Computed values

At the r2SCAN+rVV10 level, C7H5MgNO5 (P21/c) shows an energy spacing of the two uppermost valence bands of 0.00 eV.